At the rev-vdW-DF2 level, an ordered monolayer of the carboxylic acid C3H6O2 (R-COOH → RCOO* + ½ H2, R = ethyl) on clean aluminum (111) surface (4.15 molecules per nm², 2 per cell) (remark: not checked against measurements; a thicker slab binds a little more weakly) shows a reaction energy per molecule relative to the uncoated surface and gas-phase molecules (negative = favorable) of -1.92 eV and a ΔE_rxn per unit area (vs uncoated surface + gas, negative if exothermic) of -8.0 eV/nm².

At the optB88-vdW//rev-vdW-DF2 level, Al(CH3)3F* + MoF5* → Al(CH3)2F* + Mo(CH3)F5* on Mo(111) (remark: the same calculation in rev-vdW-DF2 missed its lab check; only an estimate, as no saddle converged; further bonds break past the saddle) shows an E_act vs. separately adsorbed reactants of 1.74 eV.

At the r2SCAN level, a Ga atom (bonded to 4 O; 2.93 Å from the defect) (the higher in coupling of 2 such) at an O vacancy holding one H (charge -1; as H on metal; the missing O was bonded to 2 Ga and 1 Zn; nearest metals Ga at 1.4 Å, Ga at 2.1 Å, Zn at 2.6 Å, Ga at 2.9 Å and Ga at 3.1 Å) in amorphous In-Ga-Zn oxide (In:Ga:Zn = 1:2:1) (remark: such values missed their lab check; a learned potential made the glass; it may ionize in a larger cell; metals trap two of the electrons, and in HSE06 such forms are almost never as stable as charge +1; the sign means little, as η is near 1) shows a ⁷¹Ga quadrupolar coupling constant C_Q of 11.4 MHz and an EFG asymmetry parameter η of 0.99.

According to RPBE, a supported In_5 cluster on bare TaC(100) (lowest form found, unreacted with the surface) (remark: the same calculation in r2SCAN+rVV10 missed its lab check) has an E_b/n relative to isolated adatoms (positive = attractive) of 0.31 eV, an adatom detachment energy (one atom, final state an isolated adatom) of 0.21 eV, a cluster binding energy per atom with respect to atoms in vacuum (> 0 if bound) of 2.01 eV and a reaction energy for dissociation into adsorbed fragments of 3 and 2 atoms of 0.27 eV.

According to HSE06 ΔSCF on r2SCAN geometries, an O atom (neighbours Zn at 1.95 Å (which has 3 O), Zn at 1.96 Å (4 O), Zn at 1.98 Å (5 O), Zn at 1.99 Å (4 O); 2.65 Å from the defect) at an O vacancy (charge 0; the missing O was bonded to 1 Ga and 3 Zn; nearest metals Zn at 1.4 Å, Ga at 1.7 Å, Zn at 1.9 Å, Zn at 2.4 Å and Zn at 3.4 Å) in amorphous Ga-Zn-O with Ga:Zn = 1:2 (remark: not checked against measurements; a learned potential made the glass) has a ΔBE(O 1s) relative to the O mean in the defect-free film of -0.62 eV.

At the harmonic transition-state theory on rev-vdW-DF2 level, the reaction Ir(CH2CHCHCH2)(Cp)* → Ir(Cp)* + CH2CHCHCH2* on Ir(111) precovered with 1.9 (Cp) per nm² (1.61 nm² cell) (remark: this method missed its lab check on clean surfaces' barriers; the layer has a lower arrangement that the search missed; DFT didn't follow the whole path; may be too fast, as any rise to the separated fragments isn't counted) shows a log10(k_f/s⁻¹) at 200 °C of 0.6, a log10(k_f/s⁻¹) at 300 °C of 2.9, a log10(k_f/s⁻¹) at 400 °C of 4.5 and a log10 of the reactive sticking coefficient at 300 °C, neglecting site blocking by the layer of -7.3.

At the HSE06 level, the complex formed by a substitutional indium impurity at the gallium site and a substitutional cadmium impurity at the gallium site (InGa–CdGa) in wurtzite gallium(III) nitride in No. 186 (charge 0, spin 1/2, about Cs symmetry, nucleus: Ga with 4 N at 1.93 to 1.95 Å, 1.94 Å from the atom with the most spin) (remark: the isotropic part lacks core polarization) shows a ⁶⁹Ga isotropic hyperfine coupling of -74.3 MHz and a dipolar hyperfine coupling T(⁶⁹Ga) (A∥ = A_iso + 2T) of -0.85 MHz.

At the PBEsol on HSE06 geometries level, an N dangling bond (backed by three Al) with S in place of the N (charge 0; 0.7 Å into the Al0.25Ga0.75N from the interface at the N face (000-1) of Al0.25Ga0.75N; nearest its centre are S at 0.0 Å, Al at 2.2 Å and Al at 2.2 Å) in a stack of Al0.25Ga0.75N(0001)–Al2O3 interface structure (remark: atoms' shifts narrowly missed their lab check; one small model of the interface; the glass has partly ordered) shows a defect-induced initial-state Al 2p core-level shift for one atom 3.4 Å from the defect center of -0.02 eV.

At the r2SCAN ΔSCF level, the complex formed by a substitutional vanadium impurity at the silicon site and a silicon antisite on the carbon site in 4H-carborundum (4H polytype, charge +1, on the C site with 4 Si at 1.89 Å and the Si site with 4 C at 1.88 to 1.89 Å, atom: C with 3 Si at 1.88 to 1.91 Å and 1 V at 1.91 Å, 1.9 Å from the defect) (remark: such values missed their lab check) shows a C 1s BE shift referenced to the same crystallographic site in the pristine host of 0.27 eV, a C 1s core-level binding energy shift relative to the average over C sites in the perfect crystal of 0.24 eV, an initial-state contribution to the C 1s core-level shift relative to the same site in the perfect crystal of 0.65 eV and a final-state contribution to the C 1s core-level shift relative to the same site in the perfect crystal of -0.38 eV.

At the r2SCAN+rVV10//rev-vdW-DF2 level, TaH3(NH3)Cp2 adsorbed on N-terminated ε-TaN(10-11) (remark: the same calculation in rev-vdW-DF2 missed its lab check; an adsorbate's ring lies on the surface, and has nearly left its metal; some starts fell apart, so it may be short-lived) shows a formation energy taking Ta(s), CH4(g), NH3(g) and H2(g) as the reference states of 8.08 eV.

At the ωB97M(2) with measured sublimation enthalpies level, the reaction Pt(CH2CHCH2)2(g) → Pt(s) + 2 CH2CCH2(g) + H2(g) (remark: the same calculation in ωB97M-V missed its lab check) shows a reaction enthalpy at 298 K of 1.82 eV.

At the HSE06 on r2SCAN geometries level, an In atom (bonded to 5 O; 2.96 Å from the defect) at interstitial H (charge +1; as a hydroxyl; nearest metals Zn at 2.3 Å, Zn at 2.4 Å, Zn at 2.8 Å, Zn at 2.9 Å and In at 2.9 Å) in amorphous In-Ga-Zn-O (In:Ga:Zn = 1:3:6) (remark: such values missed their lab check, which had only other elements; a learned potential made the glass) shows a ¹¹⁵In quadrupolar coupling constant C_Q of 89 MHz.

According to r2SCAN, an O atom (bonded to 1 Ga and 3 Zn; 3.60 Å from the defect) at an O vacancy holding two H (charge +2; as one H on metal and a hydroxyl; the missing O was bonded to 2 Ga and 1 Zn; nearest metals Zn at 1.7 Å, Ga at 1.8 Å, Ga at 3.0 Å, Ga at 3.1 Å and Ga at 3.6 Å) in amorphous Ga-Zn-O with Ga:Zn = 1:1 (remark: such values missed their lab check; a learned potential made the glass; includes a lasting rearrangement of the glass) has a C_Q (e²qQ/h) of ¹⁷O of -3.36 MHz and an EFG asymmetry parameter η of 0.85.

At the HSE06 level, the complex formed by substitutional carbon and substitutional bismuth (CSi–BiSi) in diamond cubic elemental silicon (charge 0, spin 1/2, about C3v symmetry) shows a sum of Bi atomic spin populations of 0.08 electrons, a sum of C atomic spin populations of 0.31 electrons and a sum of Si atomic spin populations of 0.61 electrons.

At the ωB97X-D3(BJ) level, gaseous Co(OOH)(CO)3 shows a net dipole moment of 2.87 D.

At the ωB97M-V without VV10//ωB97X-D3(BJ) level, gaseous AsCl2(OiPr) (name: dichloro(isopropoxy)arsine) shows a net dipole moment of 1.50 D.

At the detailed balance with unit sticking on r2SCAN+rVV10//rev-vdW-DF2 level, CH2CHCHCH2 adsorbed on Si-terminated hexagonal MoSi2(10-11) (remark: the same calculation in rev-vdW-DF2 missed its lab check on binding energies) shows a log10 of the rate constant for desorption in s⁻¹ at 200 °C of 0.1, a log10 of the rate constant for desorption in s⁻¹ at 300 °C of 3.2 and a log10 of the rate constant for desorption in s⁻¹ at 400 °C of 5.4.

At the r2SCAN+rVV10 level, the reaction Se-Se + HCl → Se-Cl + H-Se of one molecule with one Se-Se bond in As2Se3 (amorphous) (at the bond with the lowest transition state found) (remark: barely checked against measurements; a learned potential made the glass; probably about 0.2 eV too low, to judge by coupled cluster on molecules) shows an E_act with respect to the molecule's most favorable state next to the bond of 0.56 eV.

According to r2SCAN, a Si dangling bond (backed by three C) near the interface of Al2O3 on 4H-SiC(0001) (0.9 Å into the 4H-SiC from interface 1, the Si face, (0001), of 4H-SiC against Al2O3, total charge +1, reaction: Si-H → bare Si + H in a nearby bond) (remark: one path at one site in one model; the same calculation in HSE06 missed its lab check) has an energy of the transition state relative to the neutral passivated site alone and a hole at the valence edge of 4H-SiC of 2.49 eV.

At the RPBE//r2SCAN+rVV10 level, the reaction AlMe2(OiPr) → AlMe(OiPr)* + Me* (dissociative adsorption) on clean Ge(100)-p(2×2) with buckled dimers (1.28 nm² cell) (remark: not checked against measurements) shows an energy of adsorption before reaction, with negative values for bound states of -0.57 eV, a reaction energy relative to the separated reactants of -0.68 eV and a reaction energy ΔE, separated reactants → product, at the most favorable site found of -0.65 eV.

At the r2SCAN level, the complex formed by a hydrogen interstitial and a boron vacancy (H_{i}–V_{B}) in zinc-blende boron monoarsenide (charge -2, nearly C3v symmetry, atom: the defect's H, with 1 As as neighbours) (remark: the structure may be metastable in r2SCAN; may depend on the cell's size and k-points) shows an Einstein frequency along the stiffest axis (all other atoms fixed) of 2005 cm⁻¹ and a middle principal Einstein frequency of the atom with the rest of the lattice held fixed of 267 cm⁻¹.

At the RPBE ΔSCF on r2SCAN+rVV10 geometries level, an F atom (bonded to 2 Al of the surface) of reacted SF4 (split into S (on Al and Ni), 2 × F (on Al and Ni) and 2 × F (on Al)) on bare NiAl(110) surface (coverage 1.08 per nm²) (remark: not checked against measurements; other products may be lower) shows a ΔE_B(F 1s) + Φ(adsorbate-free surface), relative to the average over 4 F bonded to S in gaseous SF4 of -4.17 eV.

At the LC-ωPBE-D3(BJ)/SMD//B3LYP-D4 level, the aqueous cleavage of the Zn-Te bond of Zn(OH)(H2O)2-TeH (a cluster model of ZnTe) by water (3 further explicit waters, in pure water, hydrolysis) (remark: this method missed its lab check; includes the metal's uptake of water; the metal may hold too few waters) shows a Gibbs free energy of association of the separated reactants into the reactant complex at 25 °C of -5.6 kJ/mol and a Gibbs free energy change from the separated reactants to the product complex at 25 °C of 39.3 kJ/mol.

According to HSE06 on r2SCAN+rVV10 geometries, Nd-doped polar orthorhombic ZrO2 (Pca2₁) with Nd on 6.25% of cation sites and charge-compensating vacancies on 1.56% of O sites ((111) film at 0% biaxial strain, one quasi-random Zr30Nd2O63 cell, lowest unconstrained path found for polarization reversal in 32 formula units) (remark: 4f levels left out) has a calculated energy gap (at the transition state) of 5.1 eV.

At the HSE06 on r2SCAN geometries level, an O atom (bonded to 2 In and 2 Zn; 3.30 Å from the defect) at interstitial H (charge -1; as H on metal; nearest metals Zn at 1.7 Å, Zn at 1.8 Å, Zn at 2.4 Å, Zn at 3.0 Å and Zn at 3.3 Å) in amorphous In-Zn-O with In:Zn = 1:3 (remark: such values missed their lab check; a learned potential made the glass; it may ionize in a larger cell; usually not the lowest form at this charge) shows a C_Q (e²qQ/h) of ¹⁷O of 2.07 MHz.

At the RPBE at r2SCAN's lattice level, O on N's site next to Si on Al's site in wurtzite AlN in P63mc (charge 0, Cs symmetry, local vibrational mode: the 2nd highest of 2, mostly of atoms other than the defect's O and Si, in a phonon gap) (remark: its lab check passed, but had no case like this) shows a harmonic wavenumber of 590 cm⁻¹.

According to ωB97M-V//ωB97X-D3(BJ), the gas-phase dissociation ScEt2(OH)⁺ → ScEt(OH)⁺ + C2H5 (remark: not checked against measurements) has a dissociation energy at 0 K of 1.09 eV.

At the HSE06 on r2SCAN geometries level, an extra Ru atom in amorphous La2Hf2O7 (charge +1, mean over cells) (remark: not checked against measurements; a learned potential made the glass; a lower path may be missing) shows an E_m (10 Å, from lowest-energy site) of 2.27 eV.

According to PBEsol (partly with r2SCAN force constants) + T-matrix, a substitutional hafnium impurity at the silicon site (HfSi) in zinc-blende GeSi (ordered model, neutral) (remark: not checked against measurements; from a small supercell, whose images affect the defect strongly; the real, disordered material conducts heat much less well) has a lowest-lying phonon scattering resonance frequency, phase-shift derived, sharp or broad of 1.4 THz.

At the LDA level, the Ni impurity in the coherent twin boundary (Σ3 [1-10](111) symmetric tilt) of FCC Rh (substituting for Rh, 1.33 solute atoms per nm²) (remark: the functionals differ on the solute's moment) shows a Ni solute magnetic moment of 0.00 μ_B.

According to PBEsol, the band of the twist of SiH2 bonded to N and O (one mode per cell) at the reacting site before the step O-H* + O-SiH2(NEt2)* → (O)2SiH2* + HNEt2 (earlier: SiH2(NEt2)2 binds at O-H and loses NEt2 as HNEt2) on a-InGaZnO4 with 6.9 surface OH sites per nm² (1.2 nm² cell) (remark: not checked against measurements; one small patch, and a learned potential made the glass; rough, from few k-points) has an integrated IR absorption intensity per cell, summed over both in-plane polarisations of 18 km/mol.

At the optB88-vdW//rev-vdW-DF2 level, the reaction Co(tmeda)Cl2* → Co(CH3N(CH2)CH2CH2N(CH3)CH3)Cl2* + H* on Si-terminated CoSi2(111) (tmeda: tetramethylethylenediamine) (remark: the same calculation in rev-vdW-DF2 missed its lab check; the barrier may be far too high, as the path may not begin at the reactant's lowest pose) shows a reaction barrier measured from the adsorbed reactant of 1.40 eV.